Simulation summary

| Formula | Symmetry | System | Functional | Electron affinity (EA) [eV] |
|---|---|---|---|---|
| GaAl2PSb2 | Imm2 | (100) surface, 6.3 Å film | N12-SX | 4.68 |
| monoclinic HgSbTeI(010) slab | #8 | slab thickness = 8.5 Å | rVV10 | 4.23 |
| orthorhombic HfAg₂BaSe₄(010) slab | #23 | slab thickness = 11.4 Å | PBEsol | 4.16 |
| rutile germanium(IV) oxide(100) slab | #136 | slab thickness = 4.4 Å | LDA | 6.26 |